Calculated properties

* a free-standing (101) film of 6 cation layers cut from tetragonal (P42/nmc) ZrO2, indexed on a 3.6 × 3.6 × 5.2 Å cell, bare, doped with 2 Sm for Zr and 1 O vacancy per 45 Å² cell, dopants in the outermost cation layer: r2SCAN+rVV10 (remark: this method missed its lab check; the doped film is only metastable with the dopants in the middle) dopant segregation energy referenced to the mid-film site, negative when segregation is favored -0.650 eV per Sm